formula; space group; system; method; remark; result
alpha-GaN; -; B_Ga-F_i complex, charge -1, C3v symmetry, local vibrational mode: the highest of 7, shared by the defect's B and F; PBEsol at r2SCAN's lattice; -; wave number within the harmonic approximation 1136 cm-1
one Se atom on freestanding h-BN monolayer with a Stone–Thrower–Wales defect; -; landing site on approach from the lower side, the relaxed defect's two faces being inequivalent (one labelled upper); r2SCAN+rVV10; "bonds of the sheet break open; the atom heals the defect"; calculated electronic bandgap at the Gamma point (periodic sheet, 72 atoms) 3.24 eV
an extra Bi atom in hydrogenated amorphous silicon nitride (SiN:H) with 20% H; -; charge 0, mean over cells; r²SCAN; "the glass is a bond-switching model; charge or spin leaves the guest in some cells; an electronic state is unsure"; "Bader atomic charge of Bi at the TS of the hop 0.42 e; total spin moment at the transition state (TS) of the hop 1 Bohr magnetons; d_NN(Bi) at the migration transition state 2.25 Å; network deformation energy of the glass in the activated state of the diffusion hop 3.35 eV"
alpha-Al2O3; -; Cl_O-Hf_Al complex, charge +1, spin 1/2, about C1 symmetry, nucleus: Hf with 5 O at 2.00 to 2.22 Å and 1 Cl at 2.37 Å, part of the defect and with the most spin; r2SCAN on HSE06 geometries; "hardly checked against measurements for such a metal; the orbital term is left out, and may be large; the isotropic part lacks core polarization"; "Hf-177 isotropic HFCC -46.8 MHz; ¹⁷⁷Hf anisotropic hyperfine parameter b (A∥ = a + 2b) -15.1 MHz"
wurtzite AlN; P63mc; Ca on Al's site next to Zr on Al's site, charge 0; r²SCAN; -; "atoms-in-molecules (AIM) charge of one aluminum atom 4.0 Å from the defect's center 2.39 e; atoms-in-molecules (AIM) charge of one aluminum atom 4.2 Å from the defect's center 2.40 e; atoms-in-molecules (AIM) charge of one nitrogen atom 4.2 Å from the defect's center -2.39 e; avg. Bader charge (2 Al sites, 4.5 Å from defect center) 2.40 e; avg. Bader charge (2 Al sites, 4.6 Å from defect center) 2.40 e; atoms-in-molecules (AIM) charge of one aluminum atom 6.2 Å from the defect's center 2.39 e"
zinc-blende SiGe; F-43m; Tc_Si defect, an ordered alloy, charge 0, spin 1/2, about D2d symmetry, nucleus: Ge with 4 Si at 2.40 to 2.41 Å, 6.06 Å from the atom with the most spin, mean of 8 alike; HSE; -; "spin density integrated over the atom's Voronoi cell -0.003 electrons; PAW-sphere p spin population of the atom -0.002 electrons"
antipolar orthorhombic (Pbca) Hf0.5Zr0.5O2 with Sc on 12.5% of the cation sites and Mo on 6.25% of the cation sites; -; stress-free, one quasi-random Hf13Zr13Sc4Mo2O64 cell; r2SCAN+rVV10; not checked against measurements; total energy relative to the ferroelectric orthorhombic phase (Pca21) -5.4 meV per formula unit
H interstitial in amorphous In-W-Zn-O (In:W:Zn = 3:1:2); -; model 1 (155 atoms/cell), Fermi level at E_C, reservoir ½H2; HISS; "a learned potential made the glass; the activation energy is too high, to judge by measurements on In-Ga-Zn oxides"; E_f + E_m (lowest formation energy, long-range migration barrier), q = +1 0.94 eV
α-cristobalite SiO2(101) with 4.9 single silanols per nm²; -; "reaction O-VOCl2* + NH3 → O-VOCl(NH2)* + HCl (co-reactant's ligand exchange; following O-H* + VOCl3 → O-VOCl2* + HCl; the grafted V is bonded to one O of the surface), 1.63 nm² cell"; transition-state theory on rev-vdW-DF2//r2SCAN+rVV10; "r2SCAN+rVV10 missed its lab check on barriers; the products lie above the transition state"; "common logarithm of the rate constant in s⁻¹ for the adsorbed reactant to cross the barrier at 300 °C 5.5; common logarithm of the rate constant in s⁻¹ for the adsorbed reactant to cross the barrier at 400 °C 6.6"
aqueous cleavage of the Si-O bond of Si(OH)3-OC(O)CH3 (a cluster model of deposited SiO2) by acid hydrolysis with H3O⁺; -; associative pathway, 3 additional explicit waters, etchant concentration 1 mol/L; r2SCAN-D4/SMD//B3LYP-D4; "this method missed its lab check; probably too high, as the hydronium must stay beside the bond"; "ΔG‡ at 25 °C (maximum rise in G from the reactants or any prior minimum) 56.2 kJ/mol; lg(k/s⁻¹) per bond from Eyring theory at 25 °C and c(etchant) = 1 mol/L 2.9"
Y-doped monoclinic HfO2 (P21/c) with Y on 6.25% of cation sites and charge-compensating vacancies on 1.56% of O sites; -; +3% biaxial strain relative to the polar phase's (001) plane, lowest-energy orientation for this phase, one Hf30Y2O63 SQS cell; DFT-LDA; not checked against measurements; energy relative to the polar o-phase (Pca2_1) film -106.1 meV per formula unit
CH2C* → CHC* + H* on Rh(100); -; -; RPBE//rev-vdW-DF2; -; transition-state energy relative to the adsorbed reactant 0.59 eV
zinc-blende InP; F-43m; C_P-H_i complex, energetically preferred configuration in each charge state; r²SCAN; -; "defect relaxation volume for q = 0 -7.5 Å³; dE_f/dε for biaxial strain in the (001) plane, tension positive, q = 0 29 meV/%; strain derivative of the defect formation energy for uniaxial stress along [110] (tensile strain positive), charge state 0, minimum over defect orientations -1 meV/%; maximum ∂E_form/∂ε over orientations, uniaxial tension along [110] with lateral relaxation, charge state 0 29 meV/%"
CH3 adsorbed on Al-terminated θ-CuAl2(001) precovered with 3.8 (Cp) per nm²; -; A = 1.83 nm²; rev-vdW-DF2; "the surface itself rearranges; the search may have missed a lower arrangement of the layer"; "Bader charge on the adsorbate (net) -0.72 e; ΔWF on adsorption 0.10 eV; highest harmonic wavenumber of the adsorbate 3058 cm-1"
otherwise clean GaSb(110); -; "reaction H2(g) + CH3* → H* + CH4(g) (exchange with a surface group; the molecule's H atom bonds to the surface group's C atom, and the rest of the molecule stays on the surface) at a surface Ga atom, a neighbouring Sb bears H, 1.58 nm² cell"; r2SCAN+rVV10; -; "d(H–C) at the TS (bond formed) 1.46 Å; TS bond length of the H–H bond that is cleaved 1.00 Å; d(Ga–C) at the TS (bond cleaved) 2.19 Å; lower bound on the imaginary frequency of the transition state 1150 cm-1"
insertion SiH2I2(g) + GeH2(g) → GeH2ISiH2I(g); -; -; ωB97M-V//ωB97X-D3(BJ); -; "ΔH_r(T = 298 K) -174.1 kJ/mol; ΔG_r at 1 bar and 100 °C -116.4 kJ/mol; ΔG_r at 1 bar and 200 °C -100.3 kJ/mol; ΔG_r at 1 bar and 300 °C -84.2 kJ/mol; ΔG_r at 1 bar and 400 °C -68.2 kJ/mol"
NbC; Fm-3m; interstitial osmium diffusion; RPBE on r2SCAN geometries; "not checked against measurements; the ideal crystal is unstable in this method"; "barrier to long-range 3D migration 1.23 eV; solution energy at the highest saddle point, relative to bulk Os 9.78 eV"
CoCl2(10-14) with one added CoCl2 unit; -; reaction Co* + 2 Cl* + THF(g) → CoCl2(THF)(g) at the added Co atom (originally bonded to 4 Cl), 1.49 nm² cell; r2SCAN+rVV10; not checked against measurements; energy change of the overall reaction per etched atom 0.36 eV
monoclinic ZrO2; P21/c; As on O's site, on the 4e site with 3 Zr + 1 O neighbours at a mean 2.21 Å, in the growth that favours it most, with chemical potentials relative to the elements of -0.21 eV for As and -4.39 eV for O; r2SCAN with HSE06 band edges; "an unsure finite-size correction; not checked against measurements"; "ΔE_f(q = +7) with the Fermi energy at the VBM -10.57 eV; ΔE_f(q = +6) with the Fermi energy at the VBM -8.93 eV"
the reaction CoCl2* → CoCl* + Cl* on Si-terminated CoSi2(111) precovered with 9.0 Cl per nm²; -; 1.12 nm² cell; RPBE//rev-vdW-DF2; "this method puts whole depositions too far uphill; the surface itself rearranges; the layer rearranges into a higher form than its reference, and a lower one may exist; an adsorbed state may be short-lived; may include a further rebuilding of the surface"; Δ_rE for separately adsorbed species 0.03 eV
clean Co(0001) single-crystal surface; -; ordered monolayer of the phosphonic acid C12H11O3P (R-PO(OH)2 → RPO3H* + ½ H2, R = biphenyl-4-yl), 3.81 molecules/nm², 2 per cell; BEEF-vdW on rev-vdW-DF2 geometries; "this kind of calculation missed its lab check; such changes were mostly too negative"; coating-induced work function change -2.16 eV
solid In2(C2H6NO)2(Et)4 (C2H6NO has SMILES NCC[O-]); -; molecular crystal, SG P21/c, 2 f.u./primitive cell, hypothetical packing modeled on the Al analog; rev-vdW-DF2; -; "mean r(In–O) 2.230 Å; mean r(In–C) 2.197 Å; mean r(In–N) 2.509 Å; nearest C–H distance between neighboring molecules 2.50 Å; min. intermol. H-H dist. 2.12 Å; nearest N–H distance between neighboring molecules 2.84 Å"
rock-salt MgO; -; Al_Mg-Sc_Mg complex, charge +1, spin 1/2, about C2v symmetry, nucleus: Sc with 6 O at 2.13 to 2.20 Å, part of the defect and with the most spin; PBEsol on HSE06 geometries; -; spin density integrated over the atom's Voronoi cell 0.403 electrons
single cobalt adatom on Mo(110) whose surface layer is a quarter Pb; -; -; r2SCAN+rVV10; "this method missed its lab check on metal adatoms; the adatom is metastable, as it's lower once it enters or rearranges the surface; the added element's arrangement is assumed"; adsorption energy relative to the free atom (negative = bound) -3.696 eV